DFT results

Crystal, Symmetry, System, Method, Remark, Result
alpha-NaFeO2-type SrHfN2, R-3m, +2% biaxial strain in the (0001) plane, CHGNet 0.3.0 (machine-learned potential), -, "energy relative to the unstrained cell 10.25 meV/atom; mean in-plane stress, positive in tension 5.574 GPa"
SnSiGe2, P3m1, uniaxial strain ε = +4.5% along [1-100], SG4, -, "energy relative to the unstrained cell 14.59 meV/atom; uniaxial stress, positive in tension 4.101 GPa"
ZrHfSi2O8, I-4, "+2.4% (001) biaxial strain, out-of-plane dimension fixed", DFT (r2SCAN), -, "energy relative to the unstrained cell 21.93 meV/atom; mean in-plane stress, positive in tension 14.18 GPa"
SnGe5N8, F-43m, "+1.6% biaxial strain in the (001) plane, other dimensions held", DFT (r2SCAN), -, "energy relative to the unstrained cell 8.321 meV/atom; mean in-plane stress, positive in tension 7.643 GPa"
NiPtSi, P3m1, uniaxial strain ε = +3.6% along [1-100], MACE-MPA-0 (machine-learned potential), -, "energy relative to the unstrained cell 6.732 meV/atom; uniaxial stress, positive in tension 4.161 GPa"
Mg5CaSe6, C2/m, "biaxial ε∥ = -0.5%, (100) plane", DFT (r2SCAN), -, "energy relative to the unstrained cell 0.453 meV/atom; mean in-plane stress, positive in tension -0.685 GPa"
Cu3Li, Pm-3m, strained +3.6% in shear between [110] and [001], vdW-DF2, -, energy relative to the unstrained cell 2.233 meV/atom; shear stress 1.422 GPa
HfSSe, P3m1, "biaxial ε∥ = -3%, (0001) plane", r²SCAN+D3(BJ), -, "energy relative to the unstrained cell 23.83 meV/atom; mean in-plane stress, positive in tension -5.554 GPa"
NbAs, I41md, strained +3.6% in shear between [100] and [001], DFT (r2SCAN), -, energy relative to the unstrained cell 5.929 meV/atom; shear stress 3.160 GPa
Ga2InBSb4, Pm, "+3% (001) biaxial strain, out-of-plane dimension fixed", DFT (PBEsol), -, "energy relative to the unstrained cell 18.20 meV/atom; mean in-plane stress, positive in tension 3.359 GPa"
Sn3GeSi6, R3m, strained +2.25% in shear between [0001] and [11-20], DFT (r2SCAN), -, energy relative to the unstrained cell 1.683 meV/atom; shear stress 0.978 GPa
SnZnF6, R-3, "+3% (0001) biaxial strain, out-of-plane dimension fixed", DFT (r2SCAN), -, "energy relative to the unstrained cell 2.738 meV/atom; mean in-plane stress, positive in tension 0.989 GPa"
CoZr3, Cmcm, strained +2.25% in shear between [010] and [001], EAM (force field), doubtful: it relaxed to a cell whose proportions differ from the given one's by over 8%, energy relative to the unstrained cell 1.572 meV/atom; shear stress 1.145 GPa
Sn2Ge3S2Se3, R3m, -2.25% axial strain along [0001] at fixed cross-section, DFT (PBEsol), doubtful: it relaxed to a cell whose proportions differ from the given one's by over 8%, "energy relative to the unstrained cell 2.206 meV/atom; uniaxial stress, positive in tension -1.468 GPa"
hexagonal BaBr2, -, uniaxial strain ε = +1.5% along [1-100], PET-OMat-S+D3(BJ) (machine-learned potential), -, "energy relative to the unstrained cell 0.679 meV/atom; uniaxial stress, positive in tension 0.432 GPa"
Zr2HfSiC4, P3m1, "+1.5% (11-20) biaxial strain, out-of-plane dimension fixed", DFT (LDA), -, "energy relative to the unstrained cell 7.728 meV/atom; mean in-plane stress, positive in tension 5.597 GPa"